Computed values

Formula, System, Method, Remark, C_Q(⁶⁷Zn) [MHz], Quadrupole asymmetry parameter η
amorphous InGaZnO4 quenched at 270 K/ps, "Zn atom (bonded to 4 O; 2.57 Å from the defect) at interstitial H (charge -1; as H on metal; nearest metals Zn at 1.7 Å, In at 1.9 Å, Zn at 2.6 Å, Ga at 2.8 Å and Ga at 3.0 Å)", r²SCAN, "such values missed their lab check; a learned potential made the glass; usually not the lowest form at this charge; the sign means little, as η is near 1", 16.2, 0.92